First-principles data

[PBEsol] IrLiSe2 (space group R-3m, No. 166), constrained to the LiIrS2 lattice (remark: doubtful): orientationally averaged electronic relative permittivity εr,∞ = 16.13, mean long-wavelength refractive index = 4.017
[PBEsol] HgMgO3Zn (space group P2/m, No. 10): formation enthalpy = -1.49 eV per atom
[LDA+U] F6FeLi (space group R-3, No. 148) (remark: doubtful: it relaxed to a cell whose proportions differ from the given one's by over 8%): largest local magnetic moment (spin contribution) = 2.641 μB
[r²SCAN] Cd3MgSTe3 (space group Amm2, No. 38) (remark: without LO-TO splitting): maximum zone-center phonon frequency (no LO-TO splitting) = 274 cm⁻¹
[HSE06] S2SeTe2Zn5 (space group Cm, No. 8): computed band gap Eg = 2.06 eV
[PBEsol] AlAsSeZn (space group R3m, No. 160): harmonic mean of the directional hole effective masses = 0.236 mₑ, Voigt–Reuss–Hill shear modulus = 34.23 GPa, polycrystalline Young's modulus (Hill) = 87.92 GPa, C11 = 120.5 GPa, C12 = 44.96 GPa
[r2SCAN+D3(BJ)] AgI (space group Cmme) (remark: doubtful: it relaxed to a cell whose proportions differ from the given one's by over 8%): lowest optical-branch frequency at the BZ center (negative for an imaginary mode) = -32.70 cm⁻¹
[r2SCAN+rVV10] Hg2PbS5SeZn3 (space group Cm, No. 8): effective mass of electrons = 0.21 mₑ
[TM] Heusler GaRu2Ti: density of states within about 0.2 eV of the Fermi energy = 0.871 states/eV per atom, average vF = 3.302 10⁵ m/s
[r²SCAN] BaINSr (space group P63mc, No. 186): effective mass of electrons = 0.71 mₑ
[r²SCAN] Ca2AuGa3 (space group Cm): cell length a = 10.60 Å, cell length b = 4.444 Å, lattice constant c = 7.261 Å, volumetric mass density = 6.372 g/cm³, avg. NN distance rNN = 2.770 Å, lattice angle β of the conventional cell = 132.2 deg
[TASK] Bi2Mg4O (space group I4/mmm, No. 139): effective mass of electrons = 0.27 mₑ
[LMBJ] Cd6S5Se (space group C222, No. 21): computed band gap Eg = 2.50 eV
[r²SCAN] Au2Mn (space group C2/m): cell volume per atom = 16.7 Å³ per atom
[PBEsol] Cs2PRb (space group Fm-3m, No. 225): effective mass of electrons = 0.18 mₑ
[optB88-vdW] CdHgMg2S5Zn (space group Cm, No. 8): computed direct band gap = 1.506 eV
[PET-OMAD-S (machine-learned potential)] AsGa2In2Sb3 (space group P-4m2, No. 115): Voigt–Reuss–Hill shear modulus = 23.78 GPa, polycrystalline Young's modulus (Hill) = 61.17 GPa, C11 = 84.65 GPa, C12 = 20.99 GPa, C13 = 37.27 GPa, C33 = 68.74 GPa
[HSE06] Ag2BaO2 (space group I41/amd, No. 141): computed band gap Eg = 3.09 eV
[HSE06+BSE] CaO2 (space group Pa-3, No. 205): Eb^exc of the direct-exciton ground state = 2.729 eV, EX (lowest bright state) = 2.885 eV, real part of the complex refractive index at 589 nm with excitonic effects = 1.811 [measured: CaO2 (tetragonal, I4/mmm): refractive index 1.895 (at 589 nm)]
[BEEF-vdW] CaAuSb (space group P63mc): K0 = 40 GPa
[r²SCAN] Mn2CdZnO4 (space group I-42m), on the lattice of Mg2CdZnO4: computed band gap Eg = 0.00 eV
[HSE06] S2TeZn3 (space group R3m, No. 160): computed band gap Eg = 1.32 eV
[PET-MAD-S 1.6 (machine-learned potential)] SrS2 (space group I4/mcm): cell volume per atom = 24.1 Å³ per atom
[HISS] AlCuPtRu (space group F-43m, No. 216) (remark: without LO-TO splitting): maximum zone-center phonon frequency (no LO-TO splitting) = 315 cm⁻¹